DFT results

crystal  space group  case  theory  volume per atom [Å³/atom]
CuNaC<sub>2</sub>  P4/mmm, No. 123  -1% uniaxial deformation along [100]  r2SCAN+D4  16.7